Computed values

When the palladium silver fluoride PdAg2F5 (space group C2/m) is calculated with HSE06 hybrid DFT, the calculated Eg is 0.00 eV. We ran r2SCAN meta-GGA on Pt6AgAu intermetallic (space group P4/mmm) (+3% biaxial strain parallel to (001)) and found that its unit cell dimension a is 4.106 Å, its c is 7.592 Å, its density ρ is 19.14 g/cm^3, its mean NN distance is 2.793 Å, its shortest Pt nearest-neighbour distance is 2.789 Å and its longest center-to-vertex distance in the Pt coordination polyhedron is 2.903 Å.